{"formula": "amorphous InGaZnO4 quenched at 270 K/ps", "case": "O atom (bonded to 1 In, 1 Ga and 1 Zn; 3.64 Å from the defect) at an O vacancy (charge 0; the missing O was bonded to 2 In and 1 Zn; nearest metals Zn at 1.7 Å, In at 1.9 Å, In at 2.4 Å, Zn at 2.9 Å and Zn at 3.1 Å)", "xc": "HSE06 on r2SCAN geometries", "remark": "such values missed their lab check; a learned potential made the glass; the sign means little, as η is near 1", "nuclear quadrupole coupling constant C_Q of ¹⁷O [MHz]": 4.96}